DFT results

Crystal, Space group, System, Method, Result
monoclinic TiV6Mn2 intermetallic, C2/m, "(1 0 0) surface, thickness t = 13.2 Å", r2SCAN+rVV10, surface energy per unit area 3.63 J m-2
monoclinic ordered Hf0.75Zr0.25Se1.5Te0.5, Cm, -, HSE06+D3, atomic volume 27.1 A^3/atom
tetragonal ordered Sr0.25Ca0.75Mg, P4/mmm, -, r²SCAN, mean density of states in a window of roughly ±0.4 eV centred on EF 0.802 states/eV per atom
La3GaAl4O12, Cm, -, GGA-PBEsol, Hill-averaged shear modulus GH 54.10 GPa; Hill-averaged Young's modulus 140.6 GPa; highest phonon frequency at q = 0 for the cell used in the calculation 773.9 cm⁻¹; Poisson's ratio (Hill) 0.299; longitudinal wave speed cL in a polycrystal 6.146 km/s; polycrystalline shear wave velocity 3.291 km/s
monoclinic Pd8Au3 intermetallic, C2/m, "(1 0 0) surface, thickness t = 8.5 Å", GGA-PBEsol, WF 5.13 eV
monoclinic CaCrF5 (calcium chromium fluoride), C2/c, "O_F center (site 2 of 3), 1 of 20 replaced", DFT-LDA, total spin magnetic moment of the cell 11 Bohr magnetons; largest on-site spin moment 2.948 Bohr magnetons
BeZn2Te3, Imm2, "(100) surface, 4.2 Å film", r²SCAN, EA 2.83 eV
BaAg2InSe4, I-42m, "neutral Se vacancy, 32-atom cell, from the pure elements", PET-OMAD-S (machine-learned potential), E_form 1.13 eV
triclinic ordered Hg0.25Zn0.75S0.25Se0.75, P1, -, TPSSh, calculated maximum gap around the Fermi energy 1.327 eV; calculated E_LUMO − E_HOMO 1.327 eV
ScInGe2O7, C2, -, N12, calculated maximum gap around the Fermi energy 3.187 eV; calculated E_LUMO − E_HOMO 3.187 eV
rhombohedral BaNiSn2 intermetallic, R-3m, "(11-20) surface, thickness t = 8.7 Å", r²SCAN, surface energy per unit area 0.69 J m-2
Ta6Co7, R-3m, "(10-11) surface, 8.2 Å film", r²SCAN, mean nearest-neighbour distance 2.452 Å; film thickness t from the outermost nuclear positions 7.500 Å; separation of the closest pair of atoms 2.338 Å